Computed values

formula, space group, theory, result
Zn2Ru2La2C, C2/m, r2SCAN, average partial charge on lanthanum by Bader partitioning 1.47 e; average partial charge on ruthenium by Bader partitioning -0.48 e; average partial charge on zinc by Bader partitioning -0.44 e; average partial charge on carbon by Bader partitioning -1.09 e
Mg3Pd2, R-3, r2SCAN, "color coordinate L* 88; CIELAB a* -1; yellowness (b*) 9; CIE 1976 a,b chroma 9"
K2Cd(SeO3)2, R-3m, r2SCAN, average partial charge on potassium by Bader partitioning 0.88 e; average partial charge on cadmium by Bader partitioning 1.36 e; average partial charge on selenium by Bader partitioning 1.97 e; average partial charge on oxygen by Bader partitioning -1.17 e
AgTaMoO6, P-31c, r2SCAN, O quadrupolar coupling magnitude 1.58 MHz; highest O NQR frequency 0.466 MHz
AuCu2Sc3, P4/mmm, r2SCAN, unscreened Drude ħω_p 5.11 eV; smallest principal Drude plasma energy ħω_p 4.47 eV; lowest plasmon energy 12.53 eV; negative of the ratio of the real to the imaginary part of the permittivity at 633 nm 0.50; solar absorptance of an opaque sample 40 %; VLT (10 nm film) 56 %
Ca8IrGa2, C2/m, r2SCAN, ρλ along the worst axis 38.2 ×10⁻¹⁶ Ω m²
Sr2RhIr, Amm2, r2SCAN, mean interband ε″ (800–2500 nm) 12
C5H12ClN, P21/c, HSE06, calculated minimum direct energy gap 5.93 eV; calculated energy gap including spin-orbit interaction 5.93 eV
ScCoSi2, Pnma, r2SCAN, Sc 3d orbital occupancy per atom 2.1; Sc 3d-band center vs. EF (occupied states) -2.75 eV; Co 3d orbital occupancy per atom 8.1; Co 3d-band center vs. EF (occupied states) -2.15 eV; Si 3p orbital occupancy per atom 2.9; Si 3p-band center vs. EF (occupied states) -4.21 eV
Ti2AsSe2, R-3m, r2SCAN+rVV10, "color coordinate L* 67; CIELAB a* 1; yellowness (b*) -5; CIE 1976 a,b chroma 5"
In3Ir2Ca2Ge, Cm, r2SCAN, second-order elastic constant C44 61.7 GPa; second-order elastic constant C55 37.6 GPa; second-order elastic constant C66 31.7 GPa; second-order elastic constant C15 -2.6 GPa; second-order elastic constant C25 3.7 GPa; second-order elastic constant C35 -1.7 GPa
Li3InN2, Ia-3, r2SCAN, average partial charge on lithium by Bader partitioning 0.86 e; average partial charge on indium by Bader partitioning 1.34 e; average partial charge on nitrogen by Bader partitioning -1.96 e
CrBeLa3S7, P63, r2SCAN, maximum integrated spin magnetization within an atomic sphere 2.66 μ_B; average spin splitting in the highest 1 eV of occupied states 0.011 eV; mean spin-splitting energy over the first 1 eV of the unoccupied bands 0.009 eV; E(best non-AM order) − E(best AM order) 0.1 meV per magnetic atom
Ga2PtRuLa, P4/nmm, r2SCAN, average Bader volume of La 21.3 Å³; average Bader volume of Ru 20.0 Å³; average Bader volume of Pt 26.3 Å³; average Bader volume of Ga 14.5 Å³
Rh5VTi6, Cmmm, r2SCAN, "color coordinate L* 81; CIELAB a* 1; yellowness (b*) 12; CIE 1976 a,b chroma 12"
Pt4YLa, F-43m, r2SCAN, ΔEf -1.15 eV atom⁻¹